Task: estimate the r2SCAN+U result for BaMnP<sub>2</sub>O<sub>8</sub> in P-3 (at T = 300 K).
Answer: frequency below which phonons contribute 50% of κ<sub>L</sub> in 100 nm grains 113 1/cm and frequency below which phonons contribute 90% of κ<sub>L</sub> in 100 nm grains 407 1/cm

Task: estimate the r2SCAN meta-GGA result for Bi<sub>2</sub>PdRuZr<sub>2</sub> in I-42d.
Answer: lattice vibrational free energy at 50 K 26 meV atom⁻¹, lattice vibrational free energy at 100 K 21 meV atom⁻¹, lattice vibrational free energy at 200 K 0.0 meV atom⁻¹, lattice vibrational free energy at 298 K -33 meV atom⁻¹, lattice vibrational free energy at 600 K -178 meV atom⁻¹ and lattice vibrational free energy at 1000 K -429 meV atom⁻¹

Q: What does r2SCAN meta-GGA give for BaSrAg2Se2F2 in P4mm (at 300 kelvin)?
A: The cubic anharmonic force as a percentage of the harmonic force at classical thermal displacements is 24, the percentage contribution of four-phonon processes to the scattering of heat-carrying phonons is 25 and the percentage of lattice thermal conductivity from wave-like tunnelling is 16.

Q: What does HSE06 hybrid DFT give for C<sub>3</sub>HO<sub>6</sub>Tb in Pnma?
A: The high-frequency dielectric constant is 2.80, the index of refraction (n) is 1.67, the double refraction is 0.043, the below-bandgap Fresnel reflectance is 0.063 and the electronic polarisability is 10.7 Å³ per formula unit.

Q: What does r2SCAN meta-GGA give for CoPS in Pca2<sub>1</sub>?
A: The longitudinal piezoelectric e constant maximised over direction is 0.13 C m⁻², the maximum longitudinal piezoelectric strain coefficient is 0.4 pC/N, the largest shear piezoelectric modulus d is 0.8 pC/N, the absolute value of the hydrostatic piezoelectric charge coefficient is 0.1 pC/N, the largest longitudinal open-circuit electric field per unit uniaxial stress is 2.4 mV m/N and the (k_t²)_max is 0.0 %.

Task: estimate the r2SCAN meta-GGA result for double perovskite NbTmBa<sub>2</sub>O<sub>6</sub>.
Answer: K 155 GPa

Q: What does r2SCAN+rVV10 give for CsSmCdTe3 in Cmcm?
A: The nearest-neighbour bond length d(Cd–Te) is 2.80 Å, the nearest-neighbour bond length d(Sm–Te) is 3.16 Å and the nearest-neighbour bond length d(Cs–Te) is 3.81 Å.

Q: What does r2SCAN meta-GGA give for hilgardite-1A (Ca2B5O9Cl·H2O) in P1 (remark: signs depend on the cell's orientation)?
A: The piezoelectric modulus d<sub>31</sub> is 2.1 pC/N, the piezoelectric modulus d<sub>32</sub> is 0.5 pC/N, the piezoelectric modulus d<sub>33</sub> is -6.6 pC/N, the piezoelectric modulus d<sub>34</sub> is -6.2 pC/N, the piezoelectric modulus d<sub>35</sub> is 1.2 pC/N and the piezoelectric modulus d<sub>36</sub> is 2.6 pC/N.